crystal & symmetry & functional & remark & result \\
\hline
PdP$_4$ & P2$_1$/c, no. 14 & DFT-r2SCAN & - & CIELAB lightness 66; CIELAB a* (+ red, − green) -1; b* coordinate in CIELAB colour space -6; C* value in CIELAB color space 6 \\
Sr3In2Sn2 & C2/m & DFT-r2SCAN & - & In 5s electron count per atom (filled states) 1.2; DOS-weighted average of E − E$_F$ over occupied In 5s states -5.99 eV; In 5p electron count per atom (filled states) 2.6; DOS-weighted average of E − E$_F$ over occupied In 5p states -2.25 eV; Sn 5s electron count per atom (filled states) 1.6; DOS-weighted average of E − E$_F$ over occupied Sn 5s states -7.09 eV \\
Ti$_5$Co$_6$Al & Immm, no. 71 & DFT-r2SCAN & metallic, and in good metals electrons carry most of the heat & B/G 1.67; longitudinal speed of sound 6.74 km s⁻¹; transverse speed of sound 3.89 km s⁻¹; mean sound velocity v$_m$ 4.32 km s⁻¹; θ$_{Debye}$ 546 K; minimal lattice thermal conductivity (k$_{min}$) 1.5 W/m-K \\
Li$_2$RaMg(PO$_4$)$_2$ & P$\bar{3}$, no. 147 & DFT-r2SCAN & - & energy above the hull (EAH) 0.0 meV atom⁻¹; E$_{coh}$ per atom 5.39 eV per atom; crystal density 4.46 g/cm³; ΔE$_f$ with SOC -2.834 eV per atom \\
Ba7B4Se13 & C2/c & r2SCAN+rVV10 & - & K$_0$ 33 GPa \\
MgNi2O4 & P-1 & r2SCAN+U & - & computed minimum direct band gap 0.72 eV \\
Nd2Rh2In & P4/mbm & DFT-r2SCAN & - & In 5p electron count per atom (filled states) 2.0; DOS-weighted average of E − E$_F$ over occupied In 5p states -2.23 eV \\
Sc$_5$Rh$_4$Ga & P4/mmm, no. 123 & DFT-r2SCAN & - & mean Bader charge on scandium atoms 1.55 e; mean Bader charge on rhodium atoms -1.63 e; mean Bader charge on gallium atoms -1.24 e \\
CaLa$_2$Cu$_2$Al$_7$ & R$\bar{3}$m, no. 166 & DFT-r2SCAN & - & average QTAIM atomic volume of Ca 14.3 Å3; average QTAIM atomic volume of La 23.4 Å3; average QTAIM atomic volume of Cu 23.3 Å3; average QTAIM atomic volume of Al 18.5 Å3 \\
Ca$_2$SbO$_2$Se$_2$ & C2/m, no. 12 & DFT-r2SCAN & - & CIELAB lightness 60; CIELAB a* (+ red, − green) -6; b* coordinate in CIELAB colour space 5; C* value in CIELAB color space 8 \\
Li$_6$NiBr$_8$ & Fm$\bar{3}$m, no. 225 & r2SCAN+U & - & NN Ni–Br separation 2.59 Å; NN Li–Br separation 2.73 Å \\
La4SnAsTe2 & P2/m & r2SCAN+rVV10 & - & stiffness coefficient c$_{11}$ 102 GPa; stiffness coefficient c$_{12}$ 31.3 GPa; stiffness coefficient c$_{13}$ 44.3 GPa; stiffness coefficient c$_{22}$ 102 GPa; stiffness coefficient c$_{23}$ 44.6 GPa; stiffness coefficient c$_{33}$ 85.5 GPa \\
ZnBe$_2$S$_3$ & Fdd2, no. 43 & DFT-r2SCAN & - & energy offset between the first and second valence bands 0.00 eV \\
Cs$_2$LiTmBr$_6$ & Fm$\bar{3}$m, no. 225 & r2SCAN+rVV10 & - & energy offset between the first and second valence bands 0.00 eV \\
Ba$_2$ZnSbN & P2$_1$/m, no. 11 & r2SCAN+rVV10 & - & K$_0$ 45 GPa \\
BaAuN & C2/m & r2SCAN+rVV10 & - & total magnetic moment per atom 0.00 μB per atom \\
K3HS2O8 & C2/c & DFT-r2SCAN & - & stiffness coefficient c$_{44}$ 19.0 GPa; stiffness coefficient c$_{55}$ 16.4 GPa; stiffness coefficient c$_{66}$ 12.2 GPa; stiffness coefficient c$_{15}$ 0.3 GPa; stiffness coefficient c$_{25}$ 6.3 GPa; stiffness coefficient c$_{35}$ -2.0 GPa \\
Fe$_3$O$_4$ & Cmcm, no. 63 & GW (G0W0 from HSE06) & - & computed electronic band gap 1.33 eV \\
BaPd$_2$SnS$_4$ & C2, no. 5 & DFT-r2SCAN & - & ΔE$_f$ -0.91 eV per atom \\
Be$_2$GeSiAs$_4$ & I$\bar{4}$, no. 82 & DFT-r2SCAN & - & B/G 1.32; longitudinal speed of sound 6.00 km s⁻¹; transverse speed of sound 3.69 km s⁻¹; mean sound velocity v$_m$ 4.07 km s⁻¹; θ$_{Debye}$ 451 K; minimal lattice thermal conductivity (k$_{min}$) 1.0 W/m-K \\
RaZn2As2 & I4/mmm & DFT-r2SCAN & - & computed minimum direct band gap 0.61 eV; computed band gap with SOC 0.07 eV \\
Ti$_5$Ir$_6$Zn & Immm, no. 71 & DFT-r2SCAN & - & σ$_{abs}$/V for a small spherical nanoparticle in water at λ = 400–700 nm 8.5 μm²/μm³; σ$_{abs}$/V for a small spherical nanoparticle in water at λ = 700–1350 nm 3.7 μm²/μm³ \\
Hf$_2$FeCo & P4/mmm, no. 123 & DFT-r2SCAN & - & bare intraband plasma frequency ħω_p 4.81 eV; lowest principal unscreened plasma frequency 4.66 eV; lowest volume plasmon energy E$_p$ 18.68 eV; solar-weighted absorptance of an optically thick sample 49 %; daylight transmission at 10 nm thickness 23 %; spectral extent of optical hyperbolicity 0.00 eV \\
Rb$_3$MnBr$_7$ & P4/mbm, no. 127 & r2SCAN+U+rVV10 & - & Curie temperature T$_C$ 36 K; T$_{MFA}$ 85 K; Weiss temperature 85 K; magnon band width 29 meV \\